Simulation summary

HSE06 gives W12O35S (P4mm) a calculated band gap with spin-orbit coupling of 1.60 eV, a density of 6.55 g/cm³ and an energy above competing phases of 45 meV/atom.